{"formula": "BeCd2ZnTe4", "sg": "Cm", "xc": "HSE06", "calculated band-gap energy [eV]": 1.88}